{"compound": "rhombohedral MgPb3S4", "space_group": "R-3m, no. 166", "method": "PET-OMAD-S (machine-learned potential)", "minimum optical phonon frequency ω_min at the Γ point (imaginary modes negative) [cm⁻¹]": 39.24}
{"compound": "Rh2ZnIn5", "space_group": "P42/m", "system": "(001) surface, 3.6 Å film", "method": "vdW-DF3-opt2", "remark": "doubtful: it includes the strain energy of another functional's geometry", "surface formation energy [J/m2]": 1.2}
{"compound": "trigonal InGa2As3", "space_group": "P31m, no. 157", "system": "Sb_As center (next to 4 Ga), 1-in-18 replacement", "method": "r2SCANh+SOC", "theoretical widest DOS gap near the Fermi level E_F [eV]": 0.784, "theoretical occupied-unoccupied gap [eV]": 0.784}
{"compound": "Heusler HfCo2Al", "system": "Zr_Hf center, 1-in-8 replacement", "method": "MACE-MPA-0 (machine-learned potential)", "substitution energy E_sub [eV]": 0.3}
{"compound": "KInH", "space_group": "R-3m", "system": "Ba substituting for K, 1 in 8", "method": "SCAN", "theoretical occupied-unoccupied gap [eV]": 0.000}
{"compound": "tetragonal Ti2NbRh3(110) surface", "space_group": "P4/mmm, no. 123", "system": "6.2 Å thick film", "method": "optB88-vdW", "work function [eV]": 4.5}
{"compound": "tetragonal Nb3Te2", "space_group": "I4/mmm, no. 139", "method": "rev-vdW-DF2", "mean atomic volume [Å^3/atom]": 22}
{"compound": "monoclinic Mo5Ag", "space_group": "P2/m, no. 10", "method": "r2SCAN", "a-axis lattice constant [angstrom]": 2.693, "length of lattice vector b [angstrom]": 4.487, "c-axis length [angstrom]": 7.889, "crystallographic density D_x [g/cm3]": 10.24, "average nearest-neighbor distance [angstrom]": 2.682, "angle β between the conventional lattice vectors a and c [°]": 91.45}